formula, method, remark, energy barrier for the surface reaction from the adsorbed initial state [eV]
reaction Sc(C2H5)Cp2* → ScCp2* + C2H5* on Al/Sc-terminated Al3Sc(111), r2SCAN+rVV10//rev-vdW-DF2, the same calculation in rev-vdW-DF2 missed its lab check; the saddle has no imaginary mode on a rigid slab; the top lies below the separated reactants or products, -0.01